formula	system	method	remark	result
bare Cu(111)	N atom (bonded to 2 H and C, and to Cu of the surface) of intact adsorbed (3-aminopropyl)triethoxysilane, coverage 0.67 per nm²	r2SCAN+rVV10	-	d_N-H 1.02 Å; d_N-C 1.48 Å; bond length between adsorbate N and surface Cu 2.10 Å; Δz above the uppermost heavy atom of the adsorbate-free surface 2.3 Å
NH/TiN(111) (1 ML, bulk-continuation N sites)	surface N atom (bonded to 2 H and 3 Ti; donating 2 H bonds to O; 0.1 Å above the adsorbate-free surface's top heavy atom) beside reacted MeSO3H (split into CH3O3S (with no bond to the surface) and H (on N)), coverage 1.08 per nm²	r2SCAN+rVV10	an idealized termination; other products may be lower	d_N-H 1.03 Å; distance from N to its nearest bonded Ti neighbour 2.09 Å; length of the longest nitrogen–titanium bond 2.20 Å; shortest H···acceptor distance for H-bonds donated to O 1.95 Å
bare Ru(0001) slab	N atom (bonded to H, C and Si; one of 2 alike) of intact adsorbed SiH2(NHtBu)2, coverage 0.63 per nm²	r2SCAN+rVV10	at best metastable, as a reacted form is lower	d_N-H 1.01 Å; d_N-C 1.46 Å; d_N-Si 1.72 Å; Δz above the uppermost heavy atom of the adsorbate-free surface 3.9 Å
cuprite Cu2O	N atom occupying an O lattice site paired with interstitial H, charge 0, Cs symmetry	HSE06 at r2SCAN's lattice	the structure may be metastable in r2SCAN	d(N–H) at the defect 1.041 Å
bare Ta(110) slab	N atom (in H3N2; bonded to H and N, and to 2 Ta of the surface) of the adsorbed product of the step N2H4 → NHNH2* + H* (N2H4 dissociates at a bond to H), coverage 0.81 per nm²	r2SCAN+rVV10	the product may have lower forms	d_N-H 1.02 Å; N-N bond distance 1.47 Å; shortest adsorbate–surface N–Ta distance 2.20 Å; longest adsorbate–surface N–Ta bond 2.22 Å; Δz above the uppermost heavy atom of the adsorbate-free surface 1.7 Å
Si0.5Ge0.5(100)-2×1 with 1 ML of Cl (one on every dimer atom)	N atom (bonded to 2 H and C, and to Si of the surface; donating 2 H bonds to Cl) of intact adsorbed aniline, coverage 0.82 per nm²	r2SCAN+rVV10	one random arrangement of the alloy	d_N-H 1.03 Å; d_N-C 1.46 Å; bond length between adsorbate N and surface Si 1.99 Å; shortest H···acceptor distance for H-bonds donated to Cl 2.27 Å; Δz above the uppermost heavy atom of the adsorbate-free surface 0.0 Å